We ran r²SCAN+rVV10 on trigonal ZnCl2 (zinc(II) chloride) (P3_121, No. 152) and found that its E_form is -1.4 eV per atom. When ZnCl2 (phase not stated) is measured, the formation enthalpy is -415.89 kJ/mol (298 K).
We ran r²SCAN+rVV10 on Ti2TaCu2 (I4/mmm) and found that its E_form is -0.1 eV per atom.
We ran DFT-r2SCAN on orthorhombic In5Ti2 (Cmmm, No. 65) and found that its E_form is -0.2 eV per atom.
We ran DFT-r2SCAN on CaNiAl2 (Cmcm) and found that its E_form is -0.5 eV per atom.
We ran DFT-r2SCAN on PbTi2C MAX phase and found that its E_form is -0.7 eV per atom.
We ran DFT-r2SCAN on TcIr2 (I4/mmm) and found that its E_form is -0.2 eV per atom.
We ran DFT-r2SCAN on rhombohedral PbAl6Si4 (R-3c, No. 167) and found that its E_form is 0.3 eV per atom.
When KLiTe (P4/nmm) is calculated with DFT-r2SCAN, the E_form is -1.3 eV per atom.
We ran DFT-r2SCAN on orthorhombic Pt2NiZr (Cmcm, No. 63) and found that its E_form is -0.9 eV per atom.
We ran r²SCAN+rVV10 on hexagonal Pt2Mg3 (P6/mmm, No. 191) and found that its E_form is -0.4 eV per atom.
We ran DFT-r2SCAN on monoclinic TaCo2CsSe6 (C2, No. 5) (no spin) and found that its E_form is -0.7 eV per atom.
We ran r²SCAN+rVV10 on orthorhombic NH4Na2I3 (Imm2, No. 44) and found that its E_form is -0.9 eV per atom.
We ran DFT-r2SCAN on cubic Cd2YCa (Fm-3m, No. 225) and found that its E_form is -0.4 eV per atom.
When NdSbO4 (P21/c) is calculated with DFT-r2SCAN, the E_form is -2.6 eV per atom.
When cubic ZnRu2Zr (Fm-3m, No. 225) is calculated with r²SCAN+rVV10, the E_form is -0.3 eV per atom.
We ran DFT-r2SCAN on tetragonal ZnPtSi (P4/nmm, No. 129) and found that its E_form is -0.5 eV per atom.
When trigonal Mg2CaI3Br3 (P31m, No. 157) is calculated with optB88-vdW, the E_form is -1.5 eV per atom.
We ran r²SCAN+rVV10 on trigonal Lu4NH4 (P3m1, No. 156) and found that its E_form is -1.0 eV per atom.
When Gd2Ni3B6 (Cmmm) is calculated with DFT-r2SCAN, the E_form is -0.6 eV per atom.
We ran DFT-r2SCAN on PaCl5 (C2/m) (no spin) and found that its E_form is -2.1 eV per atom. Experimentally, PaCl5 (C2/c) has a formation enthalpy of -1145 kJ/mol (single crystal, 298 K).
When MnP-type iridium monosilicide is calculated with DFT-r2SCAN, the E_form is -0.7 eV per atom. Measurements on it find a formation enthalpy of -134 kJ/mol (298 K).
When triclinic BeCuGe3As5 (P1, No. 1) is calculated with DFT-r2SCAN, the E_form is -0.1 eV per atom.
When hexagonal PbP (P-6m2, No. 187) is calculated with DFT-r2SCAN, the E_form is 0.0 eV per atom.
When orthorhombic BeC2H6 (Ibam, No. 72) is calculated with r²SCAN+D3, the E_form is -0.2 eV per atom.
We ran r²SCAN+rVV10 on Cs3NaO2 (R-3m) and found that its E_form is -1.2 eV per atom.
When Pb2OF2 (P42/nmc) is calculated with DFT-r2SCAN, the E_form is -2.0 eV per atom.
We ran DFT-r2SCAN on tetragonal CuEu2O4 (I4/mmm, No. 139) and found that its E_form is -2.5 eV per atom.
We ran r²SCAN+D4 on bismoclite (bismuth(III) oxychloride) and found that its E_form is -1.5 eV per atom. In the lab, BiOCl (P4/nmm) shows a formation enthalpy of -366.9 kJ/mol (tetragonal, 298 K).
When monoclinic Al4Ga2O9 (C2/c, No. 15) is calculated with DFT-r2SCAN, the E_form is -2.9 eV per atom.
We ran r²SCAN+rVV10 on tetragonal Tl2AuPd4Se2 (P4/mmm, No. 123) and found that its E_form is -0.3 eV per atom.
When InOI (Pca21) is calculated with vdW-DF3-opt2, the E_form is -1.1 eV per atom.
We ran r²SCAN+rVV10 on orthorhombic HgCu3TeI3 (C222_1, No. 20) and found that its E_form is -0.2 eV per atom.